Computed values

ordered GaP<sub>0.6</sub>Sb<sub>0.4</sub> [R3m]; r²SCAN; density ρ: 4.835 g/cm^3; average distance from each atom to its closest neighbor: 2.428 Å; lattice parameter a: 4.049 Å; lattice parameter c: 49.71 Å; mean bond length between the Ga site and its 4 nearest neighbours: 2.485 Å
Ru<sub>2</sub>Ni<sub>3</sub>Si<sub>10</sub> [I4/mmm]; LDA; density ρ: 5.397 g/cm^3; average distance from each atom to its closest neighbor: 2.345 Å; lattice parameter a: 3.813 Å; lattice parameter c: 27.90 Å; mean bond length between the Ni site and its 8 nearest neighbours: 2.323 Å